Simulation summary

Q: What does r2SCAN+rVV10 give for Zr(NEtMe)4 adsorbed on bare cubic TaN(100), distorted (associative (non-dissociative) adsorption at 0.65 nm⁻²) (remark: the thin slab distorts; the surface is metastable, as it has a lower form)?
A: The min. d(N–Ta), adsorbate N to surface Ta is 2.33 Å, the min. d(Zr–N), adsorbate Zr to surface N is 2.09 Å, the largest change in Zr–N bond distance upon adsorption is 0.259 Å, the largest change in C–N bond distance upon adsorption is 0.034 Å and the largest change in C–H bond distance upon adsorption is -0.010 Å.